First-principles data

Within r²SCAN on HSE06 geometries, B on Al's site next to Sc on Al's site in wurtzite AlN (P63mc) (charge +1, spin 1/2, about Cs symmetry, nucleus: N with 3 Al at 1.89 to 1.93 Å, with the most spin) is found to have a ¹⁴N nuclear quadrupole coupling constant of 5.48 MHz and a N↑ − N↓ in the atom's Voronoi cell of 0.785 electrons.